Within DFT-HSE06, the (11-20) SnGe3S2Se2 surface (space group R3m) (9.8-Å-thick slab) is found to have a theoretical band-gap energy of 0.87 eV.